{"formula": "Cd2MnPuO6 (cadmium manganese plutonium oxide)", "sg": "R-3", "xc": "r²SCAN+U", "effective density of states in the valence band at 300 K [per cm³]": 1.8e+19, "ΔE to next VB (same spin) [eV]": 0.13, "absolute energy difference between the majority- and minority-spin VBMs [eV]": 1.47}